Within HSE06 with spin–orbit coupling, negative charge carriers (e⁻) in Cs2TeOF4 [Cmcm] is found to have a thermoelectric power at 600 K and a carrier density of 1e+18 cm⁻³ of -759 μV K⁻¹, a thermoelectric power at 600 K and a carrier density of 1e+19 cm⁻³ of -560 μV K⁻¹, a thermoelectric power at 600 K and a carrier density of 1e+20 cm⁻³ of -362 μV K⁻¹ and a thermoelectric power at 600 K and a carrier density of 1e+21 cm⁻³ of -168 μV K⁻¹. Electrons in Ba2SmSbO6 [Fm-3m] was studied in hybrid DFT (HSE06), where its thermoelectric power at 600 K and a carrier density of 1e+18 cm⁻³ equals -461 μV K⁻¹, its thermoelectric power at 600 K and a carrier density of 1e+19 cm⁻³ equals -268 μV K⁻¹, its thermoelectric power at 600 K and a carrier density of 1e+20 cm⁻³ equals -118 μV K⁻¹ and its thermoelectric power at 600 K and a carrier density of 1e+21 cm⁻³ equals -79 μV K⁻¹.